Calculated properties

RPBE run on interstitial F hopping along the Σ3 (111)[1-10] symmetric tilt grain boundary in IrAl with the CsCl structure (remark: not checked against measurements; some host atoms leave their sites in the lowest form) finished: segregation energy referenced to the identical defect in bulk IrAl (negative values favor segregation) = -3.50 eV